With r2SCAN, we obtain for the praseodymium iridium telluride Pr₃IrTe₂ (C2/m) a volume per atom of 31.3 Å³/atom.